First-principles data

Compound; Case; Theory; Remark; Result
amorphous indium gallium oxide with an atomic In:Ga ratio of 1:2; Ga atom (bonded to 5 O at 1.85 to 2.11 Å) (the lower in coupling of 2 such), defect-free, melt-quenched sample 3; r2SCAN with semicore states; "such values missed their lab check; a learned potential made the glass"; quadrupole coupling C_Q of ⁷¹Ga -16.1 MHz
non-crystalline Ga2O3; Ga atom (bonded to 4 O at 1.82 to 1.88 Å), defect-free, melt-quenched sample 8; LAK on r2SCAN geometries; "such values missed their lab check; a learned potential made the glass"; quadrupole coupling C_Q of ⁷¹Ga 11.7 MHz
amorphous indium gallium oxide with an atomic In:Ga ratio of 1:5; "Ga atom (bonded to 4 O; 3.10 Å from the defect) at an O vacancy holding one H (charge +1; as H on metal; the missing O was bonded to 1 In and 2 Ga; nearest metals Ga at 1.7 Å, In at 2.1 Å, Ga at 2.3 Å, Ga at 3.2 Å and Ga at 3.4 Å)"; DFT (r2SCAN); "such values missed their lab check; a learned potential made the glass"; "quadrupole coupling C_Q of ⁷¹Ga 11.7 MHz; field-gradient asymmetry η 0.78"
amorphous gallium zinc oxide with an atomic Ga:Zn ratio of 1:1; "Ga atom (with a share of the trapped electrons; neighbours O at 1.93, 1.93 and 1.96 Å; nearest metal Zn at 2.38 Å; 4.32 Å from the defect) at interstitial H (charge -1; as a hydroxyl; nearest metals Ga at 2.3 Å, Zn at 2.4 Å, Zn at 2.6 Å, Zn at 2.7 Å and Zn at 2.9 Å)"; HSE06 on r2SCAN geometries; "such values missed their lab check; a learned potential made the glass; metals trap two of the electrons"; "quadrupole coupling C_Q of ⁷¹Ga -26.9 MHz; field-gradient asymmetry η 0.69"
amorphous gallium zinc oxide with an atomic Ga:Zn ratio of 2:1; Ga atom (bonded to 4 O at 1.83 to 1.89 Å) (the higher in coupling of 2 such), defect-free, melt-quenched sample 6; r2SCAN with semicore states; "such values missed their lab check; a learned potential made the glass"; quadrupole coupling C_Q of ⁷¹Ga 13.0 MHz
amorphous Ga-Zn oxide (Ga:Zn = 5:1); Ga atom (bonded to 5 O at 1.92 to 2.04 Å), defect-free, quenched sample 4; r2SCAN with semicore states; "such values missed their lab check; a learned potential made the glass"; quadrupole coupling C_Q of ⁷¹Ga 11.3 MHz
amorphous phase of In-Ga-Zn-O with 1:4:1 cation stoichiometry; Ga atom (bonded to 5 O at 1.85 to 2.06 Å), defect-free, melt-quenched sample 8; r2SCAN with semicore states; "such values missed their lab check; a learned potential made the glass"; quadrupole coupling C_Q of ⁷¹Ga -22.2 MHz
amorphous phase of In-Ga-Zn-O with 2:3:1 cation stoichiometry; Ga atom (bonded to 4 O at 1.83 to 1.91 Å) (the higher in coupling of 2 such), defect-free, melt-quenched sample 5; r2SCAN with semicore states; "such values missed their lab check; a learned potential made the glass"; quadrupole coupling C_Q of ⁷¹Ga -15.7 MHz